DFT results

Crystal  Case  Method  Remark  Result
Ca3GeO (110) with a RbErO2 (0001) overlayer  -  r2SCAN+rVV10 with HSE06 band edges  4f levels left out  VBO (RbErO2 relative to Ca3GeO) -0.69 eV; CBO (RbErO2 relative to Ca3GeO) 3.79 eV
largely disordered HfLa on amorphous ZrO2  -  DFT-r2SCAN  a learned potential made the glass; this method failed its lab check  effective work function 3.477 eV
crystalline Ta3AlC4 gate on amorphous ZrO2  -  DFT-r2SCAN  a learned potential made the glass; this method failed its lab check  effective work function 3.775 eV
B replacing Al, Ga or In at the interface of In0.5Al0.5P grown on (001) In0.5Ga0.5P  1.55×10¹⁴ atoms/cm²  DFT-r2SCAN  -  dopant energy at the interface relative to that in bulk In0.5Ga0.5P -0.01 eV; dopant energy at the interface relative to that in bulk In0.5Al0.5P -0.09 eV; impurity transfer energy from bulk In0.5Ga0.5P to bulk In0.5Al0.5P 0.09 eV; band offset shift (In0.5Al0.5P − In0.5Ga0.5P) -0.01 eV
chlorine at an interfacial interstitial position in the TiSi(010)/Si(110) contact  1.59×10¹⁴ atoms/cm²  DFT-HSE06  another sort of site lies lower; this method puts another site lower; a lone dopant may differ; an idealized interface; the same calculation in r2SCAN failed its lab check  change in n-type Schottky barrier height (doped − undoped) 0.13 eV
Pmmn RuB2(001) on P63mc AlN(11-20)  -  r2SCAN+rVV10  -  minimum interfacial distance 2.16 Å; interfacial dipole -0.59 eV
Zr3Fe gate on amorphous ZrO2  -  r2SCAN with HSE06 band edges  a learned potential made the glass; doubtful  p-type SBH 4.229 eV
ZrRh3 in contact with 3C-SiC (100)  -  DFT-r2SCAN  -  interface energy 1.46 J/m²